Calculated properties

Crystal  System  Theory  Zero-point energy [eV]
gaseous Mg(SiMe3)Cl  name: chloro(trimethylsilyl)magnesium  ωB97X-D3(BJ)  3.085
gaseous La(NH2)(NEtMe)2  name: amidobis(ethylmethylamido)lanthanum  ωB97X-D3(BJ)  6.625
gaseous Cu(dmae)2⁺  singlet, cation of: bis(2-dimethylaminoethoxo)copper  ωB97X-D3(BJ)  8.058
gaseous Co(vtms)(CO)(NO)⁻  doublet, anion of: carbonyl(nitrosyl)(vinyltrimethylsilane)cobalt  ωB97X-D3(BJ)  4.598